DFT results

At the hybrid DFT (HSE06) level, NbWMo4(010) (space group Cmm2, no. 35) (film 6.7 angstroms in thickness) shows a vacuum work function of 4.82 eV.

According to r2SCAN+SOC, PtAg(10-11) (space group P-3m1, no. 164) (film 9.3 angstroms in thickness) has a vacuum work function of 4.62 eV.

According to vdW-DF-cx, Mn2ZnO6(10-10) (space group P-31m, no. 162) (film 12.4 angstroms in thickness) has a vacuum work function of 6.87 eV.

At the DFT (r2SCAN) level, the (010) surface of Rh3CuZn2 (space group Cmmm) (12.6 Å film) shows a vacuum work function of 4.93 eV.